DFT results

PET-MAD-S 1.6+D3(BJ) (machine-learned potential) run on 2H-WSe2, neutral F_i, Se-rich chemical potentials, 24 atoms per supercell, biaxial ε_∥ = +2.4% in (0001) finished: formation enthalpy = -1.0 eV
GGA-PBEsol run on damiaoite (PtIn2), neutral V_Pt, 24-atom host supercell, In-rich regime finished: formation enthalpy = 0.5 eV
GGA-PBEsol run on fcc Co, neutral V_Co, 27-atom host supercell, chemical potentials taken from the elemental phases finished: formation enthalpy = 2.1 eV [lab value: Co (fcc, Fm-3m): vacancy formation energy = 1.25 eV (polycrystal, 833 to 1333 K, inferred from quenched-in internal friction, attribution to single vacancies uncertain, quenching)]
optB88-vdW run on RhPt (R-3m), neutral V_Pt, 32-atom host supercell, Pt-rich regime (remark: doubtful: it includes the strain energy of another functional's geometry) finished: formation enthalpy = 0.7 eV
r2SCAN meta-GGA run on C15 Laves phase BaPd2 (Fd-3m), neutral Ba vacancy, 24-atom cell, Ba-rich finished: formation enthalpy = 1.7 eV
GGA-PBEsol run on Ti2CuAl (Pmmm), neutral Al-on-Cu antisite, 32-atom cell, from the pure elements finished: formation enthalpy = -0.6 eV
TPSS run on Li2AuP (P-3m1), neutral Au vacancy, under +1.2% of biaxial strain in the (0001) plane (on the ordered crystal's own axes), 72-atom cell, from the pure elements (remark: doubtful: it includes the strain energy of another functional's geometry) finished: formation enthalpy = 0.2 eV
r²SCAN+rVV10 run on Zr2N2O (P21/m), neutral V_Zr (4-fold site), 40-atom host supercell, chemical potentials taken from the elemental phases (remark: doubtful) finished: formation enthalpy = 11.5 eV
GGA-PBEsol run on AlSb (Cmc21), neutral Sb_i, Al-rich chemical potentials, 32 atoms per supercell, biaxial ε_∥ = +0.5% in (11-20) finished: formation enthalpy = 2.6 eV
SevenNet-0+D3(BJ) (machine-learned potential) run on Sc3Zn2InO8 (Cm), neutral V_Zn (site 1 of 2), 28-atom host supercell, chemical potentials taken from the elemental phases finished: formation enthalpy = 5.8 eV
SevenNet-l3i5 (machine-learned potential) run on Li2TaNbO6 (R3), neutral V_Nb, 40-atom host supercell, chemical potentials taken from the elemental phases finished: formation enthalpy = 16.4 eV
PBEsol+D3(BJ) run on KAgGeF6 (F-43m), neutral K vacancy, 36-atom cell, from the pure elements (remark: doubtful: it includes the strain energy of another functional's geometry) finished: formation enthalpy = 5.4 eV
MACE-MPA-0+D3(BJ) (machine-learned potential) run on Zn3InAlO6 (R3m), neutral V_O (site 3 of 6), 33-atom host supercell, chemical potentials taken from the elemental phases finished: formation enthalpy = 4.8 eV
GGA-PBEsol run on CdZn2S3 (P3m1), neutral Zn vacancy (site 1 of 4), 36-atom cell, from the pure elements (remark: doubtful: it includes the strain energy of another functional's geometry) finished: formation enthalpy = 4.1 eV
DFT-LDA run on Co2NiSi6 (C2/m), neutral V_Ni, 36-atom host supercell, chemical potentials taken from the elemental phases (remark: doubtful: it includes the strain energy of another functional's geometry) finished: formation enthalpy = 2.5 eV
rev-vdW-DF2 run on PtPdSe2S2 (P-1), neutral V_S (next to 2 Pt and 1 S), 24-atom host supercell, chemical potentials taken from the elemental phases finished: formation enthalpy = 3.0 eV
SevenNet-l3i5 (machine-learned potential) run on In3GaSe4 (P3m1), neutral Se vacancy (site 3 of 4), 32-atom cell, from the pure elements (remark: doubtful: it includes the strain energy of another functional's geometry) finished: formation enthalpy = 1.7 eV
PBE+D3 run on SbSeBr (Pnma), neutral Br_Se, 24-atom host supercell, chemical potentials taken from the elemental phases (remark: doubtful: it includes the strain energy of another functional's geometry) finished: formation enthalpy = 0.4 eV
GGA-PBEsol run on InGaO3 (Cm), neutral V_O (site 2 of 6), 30-atom host supercell, chemical potentials taken from the elemental phases finished: formation enthalpy = 2.6 eV
DFT-LDA run on Ge2SSe, neutral Se vacancy in a sheet, 32-atom cell, from the pure elements (remark: doubtful: it includes the strain energy of another functional's geometry) finished: formation enthalpy = 2.1 eV
PET-OMat-S (machine-learned potential) run on TeSe5 (P1), neutral Se interstitial, 30-atom cell, Te-rich finished: formation enthalpy = 0.6 eV
PBE+D4 run on willemite-II Si3N4, neutral V_Si, 28-atom host supercell, N-rich regime finished: formation enthalpy = 8.0 eV
MACE-MPA-0 (machine-learned potential) run on Ruddlesden–Popper Ba3Zr2O7, neutral V_Zr, 24-atom host supercell, chemical potentials taken from the elemental phases finished: formation enthalpy = 15.6 eV
GGA-PBE run on Li4AgF5 (C2/m), neutral V_Li (6-fold site), 30-atom host supercell, chemical potentials taken from the elemental phases (remark: doubtful: it includes the strain energy of another functional's geometry) finished: formation enthalpy = 4.8 eV
GGA-PBE run on LiPbOI (C2/m), neutral V_I, 24-atom host supercell, chemical potentials taken from the elemental phases finished: formation enthalpy = 2.9 eV
revTPSS run on andalusite (Al2SiO5), neutral O_i, 32-atom host supercell, chemical potentials taken from the elemental phases (remark: doubtful: it includes the strain energy of another functional's geometry) finished: formation enthalpy = 2.0 eV
GGA-PBE run on ZrNbO4 (P-4m2), neutral V_Zr, 24-atom host supercell, chemical potentials taken from the elemental phases finished: formation enthalpy = 4.1 eV
r2SCAN meta-GGA run on Mg2CdZnO4 (Cm), neutral V_O (site 2 of 8), 32-atom host supercell, chemical potentials taken from the elemental phases finished: formation enthalpy = 4.5 eV
GGA-PBEsol run on CoPdNi (P3m1), neutral V_Ni, 27-atom host supercell, chemical potentials taken from the elemental phases finished: formation enthalpy = 1.8 eV
r2SCAN meta-GGA run on Rb4GaVF12 (P-3m1), neutral O_i, 36-atom host supercell, chemical potentials taken from the elemental phases (remark: doubtful: it includes the strain energy of another functional's geometry) finished: formation enthalpy = 2.2 eV
DFT-LDA run on WMoS3Se (P3m1), neutral S_Mo (next to 6 S), 36-atom host supercell, chemical potentials taken from the elemental phases (remark: doubtful: it includes the strain energy of another functional's geometry) finished: formation enthalpy = 5.6 eV
vdW-DF run on ZrScHg6 (P-6m2), neutral Zr_Hg (site 1 of 2), 24-atom host supercell, chemical potentials taken from the elemental phases (remark: doubtful: it includes the strain energy of another functional's geometry) finished: formation enthalpy = 0.1 eV